DFT results

Calculations on LaHfNO2 (Imma) (at 2.5 GPa) with r²SCAN (remark: doubtful) yield an average electron effective mass of 0.69 m_e. Calculations on LiCd2InSe4 (I-42m, tetragonal) ((001)-plane biaxial strain: +1.5%) with r²SCAN yield an average electron effective mass of 0.17 m_e. Calculations on SrCaO4 (C2/m) with SCAN (remark: doubtful) yield an average electron effective mass of 0.72 m_e. As measured, SiO2 (amorphous) has an electron mass of 0.5 m_e (film, tunnelling effective mass, thermally grown thin oxide, Fowler-Nordheim tunnelling). With GGA-PBEsol, we obtain for keatite (SiO2) (-0.75% strain applied along the [001] axis) an average electron effective mass of 0.53 m_e. With r²SCAN, we obtain for PbCdSe2 (P3m1) (at 2 GPa) (remark: doubtful) an average electron effective mass of 0.76 m_e. With GGA-PBEsol, we obtain for PbSnO3 (P4/mbm, tetragonal) an average electron effective mass of 0.60 m_e. With MS2, we obtain for trigonal Se (P3121, trigonal) (+1.5% strain applied along the [11-20] axis) an average electron effective mass of 0.24 m_e. Calculations on SnHg3Se4 (I-42m) with r²SCAN (remark: doubtful: the gap is so narrow that the bands may be inverted) yield an average electron effective mass of 0.24 m_e. Calculations on C2N2 (Pbca, orthorhombic) with r²SCAN+D3(BJ) yield an average electron effective mass of 2.10 m_e. With GGA-PBEsol, we obtain for La3Ga5SnO14 (P321) (-1% biaxial strain in the (0001) plane) an average electron effective mass of 0.40 m_e. With GGA-PBEsol, we obtain for Sr2CoZnO2S2 (P3m1, trigonal) (lattice fixed to that of Sr2CoZnO2Se2) (remark: doubtful: the gap is so narrow that the bands may be inverted) an average electron effective mass of 2.57 m_e. With HISS, we obtain for Ga2Al2As3Sb (P3m1) an average electron effective mass of 0.12 m_e.